Simulation summary

r²SCAN+rVV10 run on C2H3O7PU in P2_1/c finished: average self-force constant of U = 773 N/m, average self-force constant of H = 217 N/m, average self-force constant of C = 834 N/m, average self-force constant of P = 925 N/m, average self-force constant of O = 366 N/m
r²SCAN run on infinite-layer CuSrO2 finished: average self-force constant of Sr = 128 N/m, average self-force constant of Cu = 198 N/m, average self-force constant of O = 125 N/m